First-principles data

Calculations on LiCu2BP2O8(OH)2 (C2/c, #15) with r²SCAN yield a magnetic moment per atom of 0.11 μ_B/atom.